DFT results

Compound & Case & Theory & Remark & Result \\
\hline
clean silicon (100) surface with p(2×2) dimer buckling & band of the antisymmetric C-H stretch of CH3 bonded to N (the higher in wavenumber of 2 such; 2 modes per cell) at the reacting site after the step SiMe3(NMe2) → SiMe3* + NMe2*, 1.2 nm² supercell & rev-vdW-DF2 & the product may have lower forms & intensity-weighted harmonic frequency ΣI_iω_i/ΣI_i 2994 1/cm \\
clean NiSi(010) slab (Miller indices referred to the Pnma cell with b shortest) & N atom (in C6H18N3Si; bonded to 2 C and Si; N-C 1.45 Å, N-Si 1.72 Å) of reacted SiH(NMe2)3 (split into C6H18N3Si (on Si) and H (on Ni)), at a coverage of 0.89/nm² & RPBE ΔSCF on r2SCAN+rVV10 geometries & its lab check passed, but had no case like this; the thin slab distorts; the surface is metastable, as it has a lower form; other products may be lower; the hole is probably overscreened in this small cell & N 1s binding energy (referenced to the Fermi level, calibrated to one measured line) 399.20 eV \\